Calculated properties

Calculations on TiSiC2 (P3m1) (+2% uniaxial strain along [1-100], other dimensions held) with PBEsol (remark: doubtful: the k-points may have missed a band edge, or a crossing of bands) yield a calculated band-gap energy of 1.1 eV.